First-principles data

MgCd2O3 (Cmc21)
functional: a search for surface states (r2SCAN)
remark: may differ on a face or cut of like energy
calculated intrusion of empty surface bands into the bulk gap: 0.00 eV
calculated energy by which filled surface states extend into the bandgap: 0.13 eV
calculated total extent of surface states into the band gap: 0.13 eV